Computed values

compound, space group, case, theory, DOS within ~0.4 eV of E_F [states/eV per atom]
Pd2P, "Fm-3m, No. 225", "copper incorporated on the palladium sublattice, 1 in every 16 substituted", SCAN+rVV10, 0.601